## Cu2InGaS4 (I-42m), Ag substituting for Cu, 12.5% Ag
TPSS results
calculated largest energy gap near the Fermi level: 0.343 eV
calculated HOMO-LUMO energy gap ΔEHL: 0.343 eV

## Cd4Zn4S7Te (Pm), Li substituting for Zn (site 1 of 4), 1 in 8
r²SCAN+D3(BJ)+SOC results
remark: doubtful: it includes the strain energy of another functional's geometry
ΔE_sub: -0.2 eV

## NaORb (100) (No. 129), 6.1 Å film
HSE06 results
calculated direct band gap: 1.806 eV

## F₆InLi₂Na (No. 146), point defect Mg(Li) (site 1 of 2), 1 in 8
PBEsol results
ΔE_sub: 0.3 eV

## CaPt₂ScTi (No. 119)
rev-vdW-DF2 results
DOS near EF (about ±0.2 eV): 0.861 states/eV per atom

## BaCoO₅Ru (110) (No. 15), 10.4 Å film
PET-OMat-S (machine-learned potential) results
surface formation energy: 0.4 J/m2

## Be₂CdSe₅Zn₂ (No. 160), neutral point defect Seᵢ, 40-atom cell, from the pure elements
HSE06 results
remark: doubtful: it includes the strain energy of another functional's geometry
formation energy: 1.9 eV

## Al₂As₃Ga (No. 36), neutral point defect V(Ga), 72-atom cell
BEEF-vdW results
remark: doubtful: the moment doesn't fit the electron count, so bands are partly filled on this k-mesh
calculated largest energy gap near the Fermi level: 1.141 eV
calculated HOMO-LUMO energy gap ΔEHL: 0.000 eV

## CCo₄Fe₂Ge₂ (No. 139)
PBEsol results
incompressibility: 260 GPa

## GaIrRhZn (No. 216), point defect Pd(Ir), 12.5% Pd
r²SCAN results
DOS near EF (about ±0.4 eV): 0.254 states/eV per atom

## AuCoNNi₂ (No. 123)
r²SCAN results
unit cell dimension a: 3.852 angstrom
unit-cell edge length c: 3.752 angstrom

## Rh7Ga (Fm-3m), neutral B interstitial, 32-atom cell, Ga-rich
HSE06 results
remark: doubtful: it includes the strain energy of another functional's geometry
formation energy: -0.1 eV

## AgAlLaY (110) (No. 216), 10.4 Å film
HSE06 results
E_vac − EF: 3.2 eV

## ordered Hg₀.₂₅Zn₀.₇₅S (No. 215), point defect Ag(Hg), 1 in 4
SevenNet-l3i5 (machine-learned potential) results
ΔE_sub: 0.3 eV

## Ag₅Cu₃ (No. 12), point defect Mn(Cu) (12-fold site), 1 in 9
r²SCAN results
remark: doubtful
DOS near EF (about ±0.4 eV): 0.273 states/eV per atom

## Co₃IrRu, (010)-oriented slab, about 7 Å thick (on the ordered crystal's own axes)
LDA results
E_vac − EF: 5.0 eV